Calculations on the reaction O-H* + TiCl4 → O-TiCl3* + HCl (first ligand exchange) on germanium (100)-(2×1) surface passivated with one OH and one H per dimer, OH groups in a line on one side of the dimer row (1.28 nm² cell) with HSE06-D3(BJ)//r²SCAN+rVV10 (remark: r2SCAN+rVV10 missed its lab check on barriers) yield a ΔE‡ (from the adsorbed state) of 0.70 eV, an apparent activation energy (TS relative to the separated reactants) of -0.59 eV, an E$_{b}$,rev referenced to the adsorbed products of 0.40 eV and an energetic span δE, max(E$_{j}$ − E$_{i}$) with state j after state i, desorption included of 0.70 eV.
With PW6B95-D3(BJ)//ωB97X-D3(BJ), we obtain for the reactant adduct in the vapor-phase protolysis step WOCl$_{4}$ + CH$_{3}$SH → WO(CH$_{3}$S)Cl$_{3}$ + HCl (singlet) (remark: not checked against measurements) a ΔH_298 with respect to the isolated reactants of -58.5 kJ/mol.
With ωB97M-V//ωB97X-D3(BJ), we obtain for gaseous MgCp(NHtBu) (name: (tert-butylamido)(cyclopentadienyl)magnesium) a ΔE for cation relaxation from the neutral equilibrium structure of -0.25 eV.
With HSE06 on r²SCAN+rVV10 geometries, we obtain for sphalerite-structure Al$_{0.75}$Sc$_{0.25}$N:(Mg,Si) with 2.08 at.% Mg and 2.08 at.% Si relative to all cations (stress-free, one quasi-random Al34Sc12SiMgN48 cell) (remark: this method missed its lab check) a theoretical band gap (counting any defect levels) of 3.82 eV.
With optB88-vdW//rev-vdW-DF2, we obtain for the reaction cyclo[CH(Si)CHCHCHCH]* → (Cp)* + Si* on Si/Ti-terminated Ti5Si3(0001) (remark: not checked against measurements; the program warned about an electronic state) an energy of reaction with all species adsorbed separately of -1.22 eV.
Calculations on Sc_Nb at the 1/2⟨111⟩ edge dislocation in Nb (Im-3m, #229) (Burgers vector 1/2⟨111⟩, line along ⟨112⟩, glide plane (110), one defect per 8.0 Å of line) with RPBE on PBEsol geometries (remark: the same calculation in r2SCAN missed its lab check in other metals) yield a segregation energy to the dislocation, sign chosen so that positive means attraction of 0.62 eV.
Calculations on an additional adsorbed Cl atom on PtSi(011) (setting b < a < c) with Si termination and a precoverage of 5.1 Cl per nm² (1.58 nm² cell) with RPBE//rev-vdW-DF2 (remark: the same calculation in rev-vdW-DF2 missed its lab check on clean surfaces; the surface itself rearranges; the layer rearranges into a higher form than its reference, and a lower one may exist) yield an energy of adsorption (negative = exothermic) of -1.76 eV and an adsorption energy relative to that on the clean surface (positive = destabilized) of 1.73 eV.
Calculations on layered hexagonal (held flat) GaN with Zn on 8.33% of the cation sites and Si on 8.33% of the cation sites (clamped to the wurtzite phase's (0001) plane at +2% biaxial strain, one quasi-random Ga40Zn4Si4N48 cell) with DFT (PBEsol) (remark: not checked against measurements) yield a cell length a of 3.231 Å and a c of 4.822 Å.
With r²SCAN on r²SCAN+rVV10 geometries, we obtain for an N atom (bonded to 2 C and Hf) of intact adsorbed HfCp(NMe2)3 on bare (110)-oriented tantalum surface (coverage 0.81 per nm²) (remark: partly dissociated, with a bond stretched by over 18%; the hole is probably overscreened in this small cell; a charge-transfer final state, so the main line may lie higher) a final-state Bader charge of N, including the core-hole charge of -1.19 e and a screening electrons gained by the adsorbate with the core hole (Bader count, which overstates charge transfer) of 0.82.
Calculations on the reaction H2S(g) → SH* + H* (dissociative adsorption; SH goes to the In atom and H to the As atom) at two bonded surface atoms (bare In and bare As) on clean InAs (110) facet (1.57 nm² cell) with r²SCAN+rVV10 (remark: not checked against measurements) yield an adsorption energy prior to reaction, negative for binding of -0.79 eV and an energy of reaction, from isolated reactants to product of -0.83 eV.
Calculations on N atom adsorption on the (111) surface of Al (Fm-3m, #225) (unreconstructed, with the B step (close-packed, with a triangular microfacet), on the vicinal (332) surface with terraces 13.1 Å wide, one N per 8.5 Å of step, with N at the step, bonded to 2 Al of the step's foot, 1 Al of the terrace and 1 Al of the step's edge) with r²SCAN+rVV10 on rescaled PBEsol geometries (remark: not checked against measurements) yield a relative energy ΔE with respect to the most favorable terrace site of -0.15 eV.
Calculations on interstitial O in MgO (Fm-3m, #225) (net spin 0 μB at charge 0 and 1 μB at charge -1) with HISS (remark: a lower electronic state was found; one charge is never the lowest (negative U); such barriers missed their lab check, and real ones can be far lower) yield a classical thermal barrier for electron capture from the 1D configuration-coordinate model, starting charge state 0 of 0.38 eV and a classical hole trapping barrier from configuration-coordinate potential energy curves, defect charge -1 before capture of 0.87 eV.
Calculations on the reaction ScI* + 2 F* → Sc vacancy + ScF2I(g) at a top Sc atom (originally bonded to 6 F) on ScF3(100) at its sixfold site (1.62 nm² cell) with HSE06-D3(BJ)//r²SCAN+rVV10 (remark: not checked against measurements; includes a rearrangement of the surface; the vacancy's form may be peculiar to r2SCAN+rVV10) yield an E$_{des}$ of the etch product of 5.08 eV.
With RPBE on rescaled r²SCAN geometries, we obtain for an excess boron atom in a-Ti$_{42}$Si$_{8}$N$_{50}$ (in one cell, at the most stable site, with nearby atoms Si 1.91, Si 1.98, Ti 2.16, Ti 2.28, Ti 2.34, Ti 2.35 Å away, without zero-point energy) (remark: not checked against measurements; a learned potential made the glass) a solution energy at the most stable site per atom, relative to α-rhombohedral B of -1.08 eV.
Calculations on the band of the bend of OH bonded to Si (mixed with the motion of the slab's own bonds; Si-O stretch of OH bonded to Si; the 2nd highest in wavenumber of 3 such; one mode per cell) at the reacting site before the step O-H* + SiMe3(OEt) → O-SiMe2(OEt)* + CH4 on amorphous SiO2 with 4.1 OH per nm² (1.5 nm² cell) with DFT (PBEsol) (remark: not checked against measurements; one small patch, and a learned potential made the glass; less sure, as it couples to atoms that were held) yield an IR intensity per cell with the field normal to the surface of 55 km/mol.
Calculations on an F atom (in F5W; bonded to W, and to In of the surface; one of 2 alike) of reacted WF6 (split into F5W (on In and O) and F (on In)) on bare bixbyite In2O3(111) (coverage 0.56 per nm²) with PBEsol ΔSCF on r²SCAN+rVV10 geometries (remark: not checked against measurements; other products may be lower) yield a chemical shift ΔE$_{b}$ of the fluorine 1s binding energy relative to fluorine bonded to tungsten in WF$_{6}$ vapour of -2.22 eV.
Calculations on a defect pair of an In-for-Ga substitution and a Ga monovacancy in α-GaN (charge -1, spin 1, about Cs symmetry, nucleus: Ga with 4 N at 1.92 to 1.96 Å, 1.92 Å from the atom with the most spin, mean of 2 alike) with HSE06 hybrid DFT (remark: the isotropic part lacks core polarization) yield a ⁶⁹Ga isotropic hyperfine coupling of -51.1 MHz and a dipolar hyperfine coupling T(⁶⁹Ga) (A∥ = A$_{iso}$ + 2T) of 0.45 MHz.
Calculations on diffusion of boron atoms along the Σ9 coincidence-site-lattice symmetric tilt boundary (114)[1-10] in fcc rhodium with r2SCAN meta-GGA (remark: this method missed its lab check) yield a segregation energy referenced to the solute's lowest-energy site in bulk Rh (negative values favor segregation) of -0.61 eV.
Calculations on the splitting of surface-bound AlI$_{3}$ into adsorbed AlI$_{2}$ and one iodine adatom on the aluminum-terminated (110) face of Al$_{3}$Ti precovered with 8.6 bromine atoms per square nanometer (1.4 nm² cell) with harmonic transition-state theory on rev-vdW-DF2 (remark: this method missed its lab check on clean surfaces' barriers; the layer has a lower arrangement that the search missed; the surface itself rearranges; counts from the reactant's rearranged layer; the top may be too high, as its layer is in a higher form than the reactant's; may include a further rebuilding of the surface; may be too fast, as any rise to the separated fragments isn't counted) yield a log10(reaction probability per collision from the gas) at 300 °C, site blocking by the layer ignored of -12.8.
Calculations on a freestanding Hf$_{0.5}$Zr$_{0.5}$O$_{2}$ membrane with (100) faces and 6 cation layers, derived from the antipolar orthorhombic Pbca polymorph (indexed on a 10.0 × 5.2 × 5.1 Å cell, Hf and Zr in alternate planes, with 2 NH3 taken up on each face per 27 Å² cell) with HSE06 on r²SCAN+rVV10 geometries (remark: not checked against measurements; sensitive to the arrangement of H; the k-mesh can miss a band edge) yield an EA (bulk band edge, mean of both faces) of -0.32 eV.
With LAK with a full core hole on r²SCAN geometries, we obtain for an O atom (neighbours Zn at 1.95 Å (which has 4 O), Ga at 1.95 Å (5 O), Ga at 2.02 Å (5 O), Zn at 2.03 Å (4 O)) in amorphous indium gallium zinc oxide with an atomic ratio of In:Ga:Zn = 1:2:1 (defect-free, quenched sample 8, 1 eV broadening, energy scale calibrated to ZnO's measured peak) (remark: not checked against measurements; a learned potential made the glass) an O K-edge absorption cross section at the 1st of 4 peaks of 1.38 Mb, an O K-edge XAS peak cross-section (peak 2 of 4) of 1.13 Mb, an O K-edge absorption cross section at the 3rd of 4 peaks of 0.54 Mb and a maximum cross-section of the 4th of 4 peaks in the O K-edge absorption spectrum of 0.42 Mb.
With r²SCAN ΔSCF, we obtain for a Zn atom (neighbours O at 1.88, 1.97 and 2.10 Å; H at 1.64 Å; nearest metal Zn at 2.64 Å; 1.61 Å from the defect) at an O vacancy holding one H (charge +1; as H on metal; the missing O was bonded to 1 Ga and 3 Zn; nearest metals Zn at 1.6 Å, Ga at 2.3 Å, Zn at 2.5 Å, Ga at 3.0 Å and Zn at 3.2 Å) in amorphous In-Ga-Zn oxide (In:Ga:Zn = 1:3:6) (remark: not checked against measurements; a learned potential made the glass; without the cell's charged background, about 0.2 eV higher per unit of positive charge) a Zn 2p core-level binding energy shift relative to the Zn average in the defect-free film of 0.27 eV.
With DD-PBE0 on HSE06 geometries, we obtain for a defect pair of an Au substitutional and a Ga substitutional in diamond cubic Si (charge 0, spin 1, about C3v symmetry, nucleus: Si with 4 Si at 2.35 to 2.36 Å, 7.72 Å from the atom with the most spin, mean of 6 alike) (remark: the ground state is unsure) a site spin magnetisation (Voronoi-cell integration) of 0.014 electrons.
Calculations on the splitting of surface-bound Si$_{2}$Cl$_{6}$ into adsorbed SiCl$_{2}$SiCl$_{3}$ and one chlorine adatom on the silicon-terminated (10-12) face of TaSi$_{2}$ precovered with 6.5 bromine atoms per square nanometer (1.53 nm² cell) with harmonic transition-state theory on optB88-vdW//rev-vdW-DF2 (remark: the same calculation in rev-vdW-DF2 missed its lab check on clean surfaces' barriers; the barrier may be too high, as the path starts above the reactants' lowest state; the layer rearranges into a higher form than its reference, and a lower one may exist; DFT didn't follow the whole path; may be too fast, as any rise to the separated fragments isn't counted) yield a log10 of the forward rate constant in s⁻¹ at 200 °C of -12.0, a log10 of the forward rate constant in s⁻¹ at 300 °C of -7.8, a log10 of the forward rate constant in s⁻¹ at 400 °C of -4.9 and a log10(reaction probability per collision from the gas) at 300 °C, site blocking by the layer ignored of -19.7.